First-principles data

Formula	System	Functional	Remark	Log10 of the rate constant in cm³ molecule⁻¹ s⁻¹ (100 °C, high-pressure limit)	Log10 of the rate constant in cm³ molecule⁻¹ s⁻¹ (200 °C, high-pressure limit)	Log10 of the rate constant in cm³ molecule⁻¹ s⁻¹ (300 °C, high-pressure limit)	Log10 of the rate constant in cm³ molecule⁻¹ s⁻¹ (400 °C, high-pressure limit)
gas-phase formation of TaF2I3 and HI from TaFI4 and HF by protonolysis	-	transition-state theory with Eckart tunneling on ωB97M-V//ωB97X-D3(BJ)	this method missed its lab check on rates	-13.4	-13.3	-13.2	-13.1
gas-phase abstraction Rh(Me-amd)(CO)2 + CH3 → Rh(CH3NC(CH3)NCH2)(CO)2 + CH4	Me-amd: N,N'-dimethylacetamidinate	transition-state theory with Eckart tunneling on r2SCAN-D4//ωB97X-D3(BJ)	not checked against measurements	-14.8	-14.5	-14.3	-14.1
the gas-phase silylation MoF5 + SiHCl3 → Mo(SiCl3)F4 + HF	-	transition-state theory with Eckart tunneling on PW6B95-D3(BJ)//ωB97X-D3(BJ) (ωB97X-V for some structures)	not checked against measurements	-35.2	-31.0	-28.3	-26.3
gas-phase insertion WH2Cp2 + GeH2 → WH(GeH3)Cp2	-	transition-state theory with Eckart tunneling on r2SCAN-D4//ωB97X-D3(BJ)	the same calculation in ωB97M-V missed its lab check on rates; overstated, as the saddle lies below the reactants; may be far slower at low pressure	-9.5	-9.5	-9.6	-9.8